DFT results

Formula, Space group, Method, Formation enthalpy [eV/atom]
ZrTiN, Cmmm, TM, -1.34